Calculated properties

Task: estimate the OFR2 result for 1T-palladium diselenide (space group P3̄m1, trigonal) (+1% uniaxial strain along [0001]).
Answer: density of states N(E) averaged over approximately EF ± 0.2 eV 0.403 states/eV per atom, mean Fermi speed 5.207 10⁵ m/s, energy difference ΔE with respect to the unstrained lattice 0.172 meV atom⁻¹ and tension-positive uniaxial stress 0.459 GPa

Task: estimate the vdW-DF result for Bi₂SeSTe (space group Cm, monoclinic).
Answer: calculated VBM–CBM gap 0.9 eV

Task: estimate the RPA@r²SCAN result for VCr7 (space group I4/mmm).
Answer: heat of formation 0.0 eV/atom

Q: What does r²SCAN+D3(BJ) give for TeBiI (space group P3m1, trigonal)?
A: The theoretical density is 6.647 g/cm^3, the mean distance to the closest neighbouring atom is 3.118 Å, the a-axis lattice constant is 4.364 Å, the c-axis lattice parameter is 7.022 Å and the average Bi-site bond length (6 nearest neighbors) is 3.158 Å.
In experiments on it, the density is 6.91 g/cm³ (experimental density) and a = 4.339 Å.

Task: estimate the PBEsol result for ordered SrHf₀.₅Zr₀.₅O₃ (space group I4/m, tetragonal).
Answer: mean atomic volume 14 Å3/atom

Task: estimate the r2SCAN result for LuBaB₂O₆ (space group R3̄, rhombohedral).
Answer: density of states N(E) averaged over approximately EF ± 0.2 eV 0.777 states/eV per atom, modulus of rigidity (Hill average) 29.92 GPa, E_Hill 79.70 GPa, C11 165.6 GPa, C12 60.17 GPa and C13 60.49 GPa

Task: estimate the r²SCAN+rVV10 result for AuCo₃Ca₂ (space group R3̄m, rhombohedral).
Answer: calculated VBM–CBM gap 0.0 eV

Q: What does HSE06+D3 give for cinnabar-type mercuric oxide (+0.8% uniaxial strain along [0001])?
A: The energy difference ΔE with respect to the unstrained lattice is 0.129 meV atom⁻¹ and the tension-positive uniaxial stress is 0.420 GPa.

Task: estimate the r2SCAN result for K₂Sr₂AsPO₈ (space group Amm2, orthorhombic).
Answer: minimum optical phonon frequency ω_min at the Γ point (imaginary modes negative) 60.25 cm^-1, direction-averaged optical dielectric constant 2.653 and mean long-wavelength refractive index 1.629

Task: estimate the PBEsol result for MgCdZn2S4 (space group Cm) (+2.4% biaxial strain in the (001) plane).
Answer: ε(0) 9

Q: What does PBEsol give for Hf4CN3 (space group Cmmm)?
A: The K0 is 281 GPa.

Task: estimate the OFR2 result for AuFe (space group P4/nmm, tetragonal) (remark: doubtful: it includes the strain energy of another functional's geometry).
Answer: heat of formation 0.1 eV/atom

Task: estimate the LDA result for ordered Ge₀.₅Si₀.₅SSe (space group C2, monoclinic).
Answer: K0 26 GPa

Task: estimate the BLYP result for Co₃PtSr₂ (space group R3̄m, rhombohedral).
Answer: total magnetic moment per atom 0.6 μB per atom

Q: What does PET-OMAD-S (machine-learned potential) give for Ru₅Mo₂W (space group Fmm2, orthorhombic) (remark: without LO-TO splitting)?
A: The maximum zone-center phonon frequency (no LO-TO splitting) is 264 cm^-1.

Q: What does r2SCAN give for wurtzite cadmium sulfide (space group P6₃mc, hexagonal) (+4.5% biaxial strain in the (0001) plane)?
A: The a-axis lattice constant is 4.355 Å, the c-axis lattice parameter is 6.467 Å, the theoretical density is 4.517 g/cm^3, the mean distance to the closest neighbouring atom is 2.576 Å, the d_min(Cd–first shell) is 2.576 Å and the maximum distance from Cd to its first-shell neighbors is 2.599 Å.
In experiments on unstrained CdS (P63mc), a = 5.83 Å. In experiments on unstrained CdS (wurtzite, P63mc), the density is 4.83 g/cm³.